Computed values

| Formula | Space group | Theory | Remark | Total magnetic moment per atom [Bohr magnetons per atom] |
|---|---|---|---|---|
| Mg2Zr | I4/mmm | r²SCAN | the magnetic order is undecided | 0.0 |